DFT results

LDA predicts that CuHgLiS₄Si (I4̄) has a C13 of 60.17 GPa, a C33 of 82.70 GPa, a C44 of 30.01 GPa, a polycrystalline Poisson's ratio ν (Hill average) of 0.354, an isotropic aggregate V_P of 4.656 km s⁻¹ and a transverse elastic wave velocity in the polycrystal of 2.210 km s⁻¹.

r2SCAN gives PbSe₆Sr₅ (P3̄1m) a C13 of 24.28 GPa, a C33 of 96.78 GPa, a C44 of 29.59 GPa, a polycrystalline Poisson's ratio ν (Hill average) of 0.253, an isotropic aggregate V_P of 4.015 km s⁻¹ and a transverse elastic wave velocity in the polycrystal of 2.310 km s⁻¹.

rVV10 gives FeIn₂Rh₄Zn (P4/mmm) a C13 of 133.1 GPa, a C33 of 221.9 GPa, a C44 of 80.20 GPa, a highest spin moment of any atom of 3.261 μ_B, an E_MCA (positive: easy axis, negative: easy plane) of -0.015 meV per atom and a K_MCA (> 0 for an easy axis) of -0.151 MJ/m³.

LDA gives CaFeGe₂Ir (I4̄m2) a C13 of 98.96 GPa, a C33 of 184.2 GPa, a C44 of 60.38 GPa, a highest spin moment of any atom of 0.380 μ_B, an E_MCA (positive: easy axis, negative: easy plane) of -0.035 meV per atom and a K_MCA (> 0 for an easy axis) of -0.342 MJ/m³.

PBEsol gives NbRh₂ (I4/mmm) a C13 of 192.7 GPa, a C33 of 398.2 GPa, a C44 of 133.9 GPa, a polycrystalline Poisson's ratio ν (Hill average) of 0.335, an isotropic aggregate V_P of 5.764 km s⁻¹ and a transverse elastic wave velocity in the polycrystal of 2.872 km s⁻¹.

r2SCAN gives ZnInPSe (R3m) a C13 of 37.08 GPa, a C33 of 123.7 GPa, a C44 of 26.54 GPa, a polycrystalline Poisson's ratio ν (Hill average) of 0.295, an isotropic aggregate V_P of 4.655 km s⁻¹ and a transverse elastic wave velocity in the polycrystal of 2.509 km s⁻¹.

PBEsol predicts that CHf₂N₄ (P3̄m1) has a C13 of 118.7 GPa, a C33 of 345.2 GPa, a C44 of 15.85 GPa, a polycrystalline Poisson's ratio ν (Hill average) of 0.413, an isotropic aggregate V_P of 5.193 km s⁻¹ and a transverse elastic wave velocity in the polycrystal of 1.994 km s⁻¹.

r2SCAN predicts that C₆CrGe₃Ta₂ (P3m1) has a C13 of 91.87 GPa, a C33 of 343.4 GPa, a C44 of 60.19 GPa, a highest spin moment of any atom of 2.126 μ_B, a polycrystalline Poisson's ratio ν (Hill average) of 0.279 and an isotropic aggregate V_P of 6.313 km s⁻¹.

PBEsol gives Ca₂CoPt₃ (R3̄m) (remark: not the ground state) a C13 of 76.34 GPa, a C33 of 229.3 GPa, a C44 of 45.84 GPa, a highest spin moment of any atom of 1.448 μ_B, a polycrystalline Poisson's ratio ν (Hill average) of 0.292 and an isotropic aggregate V_P of 4.271 km s⁻¹.

PBEsol predicts that NaSbTe2 (R3m) has a C13 of 18.77 GPa, a C33 of 52.71 GPa, a C44 of 10.21 GPa, a polycrystalline Poisson's ratio ν (Hill average) of 0.306, an isotropic aggregate V_P of 3.080 km s⁻¹ and a transverse elastic wave velocity in the polycrystal of 1.629 km s⁻¹.

PBEsol gives CuN₂Zr (P3m1) a C13 of 115.3 GPa, a C33 of 343.2 GPa, a C44 of 45.28 GPa, a polycrystalline Poisson's ratio ν (Hill average) of 0.341, an isotropic aggregate V_P of 6.723 km s⁻¹ and a transverse elastic wave velocity in the polycrystal of 3.301 km s⁻¹.

PBEsol predicts that BeCaHN (P3m1) has a C13 of 50.55 GPa, a C33 of 93.16 GPa, a C44 of 81.64 GPa, a polycrystalline Poisson's ratio ν (Hill average) of 0.236, an isotropic aggregate V_P of 7.819 km s⁻¹ and a transverse elastic wave velocity in the polycrystal of 4.594 km s⁻¹.

r2SCAN gives Cr₂Pt₉Ti (P4/mmm) a C13 of 189.2 GPa, a C33 of 352.6 GPa, a C44 of 115.5 GPa, a highest spin moment of any atom of 3.269 μ_B, a polycrystalline Poisson's ratio ν (Hill average) of 0.318 and an isotropic aggregate V_P of 4.633 km s⁻¹.

r2SCAN gives FeNi5 (P-62m) a C13 of 124.5 GPa, a C33 of 400.0 GPa, a C44 of 73.32 GPa, a highest spin moment of any atom of 3.131 μ_B, a polycrystalline Poisson's ratio ν (Hill average) of 0.317 and an isotropic aggregate V_P of 6.079 km s⁻¹.

GAM gives Ag₂CsSe₂Tl (P3̄m1) a C13 of 11.44 GPa, a C33 of 27.95 GPa, a C44 of 8.84 GPa, a polycrystalline Poisson's ratio ν (Hill average) of 0.287, an isotropic aggregate V_P of 2.535 km s⁻¹ and a transverse elastic wave velocity in the polycrystal of 1.386 km s⁻¹.

r2SCAN gives Co₄Ta₅W (P4/mmm) (lattice parameters set to Ta₅WMo₄ values) a C13 of 91.79 GPa, a C33 of 215.1 GPa, a C44 of 53.50 GPa, a highest spin moment of any atom of 1.785 μ_B, a polycrystalline Poisson's ratio ν (Hill average) of 0.317 and an isotropic aggregate V_P of 4.034 km s⁻¹.